Simulation summary

According to r2SCAN+U, the (10-14) surface of Ba3Mn2PtO9 in R-3m (ending in half a plane of Mn2O2 over 2 O) has a γ_surf of 1.1 J m⁻².

According to r2SCAN with HSE06 band edges, Eu incorporated on the Ba sublattice in Ba2ZnO3 in C2/c, #15 (site (0.24, 0.1, 0.93), multiplicity 8, Wyckoff letter f) has a no. of unpaired e⁻ (charge +1) of 6 and a no. of unpaired e⁻ (charge 0) of 7.